## MgCdNp2O8 in Cmmm, #65
r2SCAN+U results
electron occupation of the 2p subshell per oxygen atom: 4.7
centre of gravity of the occupied O 2p states with respect to the top of the valence band: -2.37 eV

## CaSnS2F in P4/nmm, #129
r2SCAN+rVV10 results
electron occupation of the 5s subshell per tin atom: 1.5
mean energy of the filled tin 5s states measured from the Fermi level: -6.91 eV
electron occupation of the 5p subshell per tin atom: 1.4
mean energy of the filled tin 5p states measured from the Fermi level: -3.79 eV
electron occupation of the 3p subshell per sulfur atom: 4.8
mean energy of the filled sulfur 3p states measured from the Fermi level: -2.84 eV

## Ba3P3O10Cl in Pca21, #29
r2SCAN results
electron occupation of the 3p subshell per chlorine atom: 5.8
centre of gravity of the occupied Cl 3p states with respect to the top of the valence band: -0.95 eV

## FeV3S6 in P6322
r2SCAN results
electron occupation of the 3d subshell per iron atom: 6.4
mean energy of the filled iron 3d states measured from the Fermi level: -3.03 eV
electron occupation of the 3d subshell per vanadium atom: 3.9
mean energy of the filled vanadium 3d states measured from the Fermi level: -2.43 eV
electron occupation of the 3p subshell per sulfur atom: 4.5
mean energy of the filled sulfur 3p states measured from the Fermi level: -3.95 eV

## Zr6FeRh5 in Cmmm, #65
r2SCAN results
electron occupation of the 4d subshell per zirconium atom: 2.9
mean energy of the filled zirconium 4d states measured from the Fermi level: -2.86 eV
electron occupation of the 3d subshell per iron atom: 6.8
mean energy of the filled iron 3d states measured from the Fermi level: -1.95 eV
electron occupation of the 4d subshell per rhodium atom: 8.3
mean energy of the filled rhodium 4d states measured from the Fermi level: -3.28 eV

## BaLaPd10 in Pmmm, #47
r2SCAN results
electron occupation of the 5p subshell per barium atom: 6.0
mean energy of the filled barium 5p states measured from the Fermi level: -12.78 eV
electron occupation of the 5d subshell per lanthanum atom: 1.8
mean energy of the filled lanthanum 5d states measured from the Fermi level: -2.69 eV
electron occupation of the 4f subshell per lanthanum atom: 0.2
mean energy of the filled lanthanum 4f states measured from the Fermi level: -2.02 eV

## Cr2Pd9In in P4/mmm, #123
r2SCAN results
electron occupation of the 3d subshell per chromium atom: 4.8
mean energy of the filled chromium 3d states measured from the Fermi level: -1.80 eV
electron occupation of the 4d subshell per palladium atom: 9.3
mean energy of the filled palladium 4d states measured from the Fermi level: -2.71 eV
electron occupation of the 5s subshell per indium atom: 1.1
mean energy of the filled indium 5s states measured from the Fermi level: -5.99 eV

## Cs2Ba3Cu2Sb2S10 in C2/m, #12
r2SCAN+rVV10 results
electron occupation of the 5s subshell per antimony atom: 1.7
centre of gravity of the occupied Sb 5s states with respect to the top of the valence band: -9.18 eV
electron occupation of the 5p subshell per antimony atom: 2.7
electron occupation of the 3p subshell per sulfur atom: 4.9
centre of gravity of the occupied S 3p states with respect to the top of the valence band: -2.92 eV